First-principles data

Compound; Space group; Case; Method; Result
AgCu5Sn2; Amm2, No. 38; point defect Au_Cu (site 1 of 3), 10% Au; PBE; electronic DOS in a window of about ±0.4 eV centered on the Fermi energy 0.273 states/eV per atom
AgCoAl; I4mm; (100) surface, 8.7 Å film; PET-OMat-S (machine-learned potential); surface energy 1.4 J/m^2
(110)-oriented SiZr3 surface; P42/n, No. 86; 7.7 Å film; r2SCAN; electronic DOS in a window of about ±0.2 eV centered on the Fermi energy 0.922 states/eV per atom
w-BN; P63mc, No. 186; neutral point defect N_B, 36-atom cell, N-rich; PBE; defect formation enthalpy ΔH_f 7.2 eV
(001)-oriented CoFeNi surface; P2/m, No. 10; 6.1 Å film; vdW-DF; WF 4.7 eV
PdPtSn8; C222, No. 21; -; r2SCAN; mean atomic volume 24 Å³/atom
SnPb2S3; Immm; (100) surface, 8.3 Å film; HSEsol; computed energy gap 1.5 eV
CdGeI6; P312, No. 149; atomically thin sheet, 4 layers; PBE+D3(BJ); "nearest-neighbor distance averaged over all atoms 2.811 angstrom; thickness between the outermost atoms 23.83 angstrom; average interlayer distance d 6.832 angstrom"
C2TiW; R-3m, No. 166; neutral point defect V_Ti, 28-atom cell, from the pure elements; PBE; defect formation enthalpy ΔH_f 4.7 eV
(11-20)-oriented Al2InN3 surface; P3m1, No. 156; 6.5 Å film; HSE06@PBE; computed energy gap 2.3 eV
ordered Al0.75In0.25Sb; P-43m, No. 215; neutral point defect Al_In, 32-atom cell; HSE06@PBE; "computed maximum gap around the Fermi energy 1.538 eV; computed energy of the lowest unoccupied state relative to the highest occupied state 1.538 eV"
CdZnO2; R3m; (11-20) surface, 6.9 Å film; LDA; ionisation energy 6.1 eV
ordered PbS0.5Se0.5; C2/m, No. 12; -; LDA; mean atomic volume 26 Å³/atom
Cd2HF3; Pn-3m; -; PBE; hole effective mass m_h* harmonically averaged over directions 0.829 m_0
ordered In0.75Ga0.25Se0.75S0.25; P3m1, No. 156; -; PBE+D3(BJ); "lattice parameter a 3.924 angstrom; c 16.44 angstrom"
Al2As3GaIn3P3; Cm, No. 8; -; PBEsol; shortest interatomic distance 2.353 angstrom
AlB2-type MgB2; P6/mmm; -; PBE; electronic DOS in a window of about ±0.4 eV centered on the Fermi energy 0.224 states/eV per atom
ordered InSbS1.5Te1.5; Cm, No. 8; -; PBE0@PBE; computed energy gap 1.0 eV
ordered Ta0.5Nb0.5P; C2, No. 5; -; PBEsol; "lattice parameter a 4.689 angstrom; b-axis length 11.28 angstrom; c 7.412 angstrom; calculated density 8.994 g cm⁻³; nearest-neighbor distance averaged over all atoms 2.513 angstrom; conventional unit cell angle β 108.4 deg"
(11-20)-oriented ordered Sn0.25Ge0.75 surface; R3m, No. 160; 10.6 Å film, hydrogen-capped; PBE; computed E_g (direct) 0.410 eV
SSe5Sn3; P31m, No. 157; atomically thin sheet, 2 layers; r2SCAN+D3(BJ); cleavage energy E_cl 0.3 J/m^2
GeSe6Sn2; P-3m1, No. 164; point defect Bi_Sn, 1 in 8; r2SCAN+D3(BJ); electronic DOS in a window of about ±0.4 eV centered on the Fermi energy 0.167 states/eV per atom
W2MoS6; Cm; neutral W-on-S antisite (site 2 of 6), 36-atom cell; rVV10; net spin magnetic moment per cell 2 Bohr magnetons
AsLiSe2; C2/m, No. 12; neutral point defect Se_As, 32-atom cell, from the pure elements; PBEsol; defect formation enthalpy ΔH_f 0.7 eV